P-4m2 GaAlAs₂ with 3.4×10²⁰ Si atoms/cm³ occupying 1.56% of the As positions (ordered alloy, periodic array of neutral dopants, at the undoped r2SCAN lattice, no spin-orbit coupling) was studied in r²SCAN (remark: not checked against measurements), where its rigid-band E_V − E_F of the undoped host at the same hole density equals 0.122 eV and its D(E_F) for rigid bands of the pure host at matched hole density equals 4.7e+21 per eV per cm³. AlH3Cl adsorbed on Al/Cu-terminated θ-CuAl2(101) was studied in rev-vdW-DF2 (remark: some starts fell apart, so it may be short-lived), where its maximum Al–H bond distance in the adsorbate equals 1.77 Å.